TiSiO4 [Pmn21], on the lattice of SnSiO4 by PBEsol+U -> computed VBM–CBM gap 2.09 eV
BaSrF₂Br₂ [R3̄m] by GGA-PBEsol -> ρ_calc 4.183 g/cm3, average nearest-neighbor distance 2.839 angstrom, unit-cell edge length a 4.245 angstrom, lattice constant c 32.27 angstrom, mean Br-site bond distance (CN = 7) 3.391 angstrom
FeCoMn2 [F-43m] by r²SCAN (remark: doubtful) -> volume per atom 13.0 Å³/atom
Ni2SeO [P4/mmm], at 2.5 GPa by LAK -> computed VBM–CBM gap 0.00 eV
BiSbS₃ [Cm] by DFT-LDA -> volume per atom 23.3 Å³/atom
ZnGa₂S₄ [R3̄m] by vdW-DF2 (remark: doubtful: it includes the strain energy of another functional's geometry) -> relative total energy (I4̄ phase taken as zero) 97.61 meV/atom
BiCu₃S₃ [R3̄], (0001) biaxial strain, ε_∥ = +1.6%, ε_⊥ = 0 by GGA-PBEsol -> elastic strain energy 4.457 meV/atom, half-trace of the in-plane stress tensor (compression negative) 2.529 GPa
ScV₂N₂Br [P6̄m2] by PW91 -> volume per atom 13.2 Å³/atom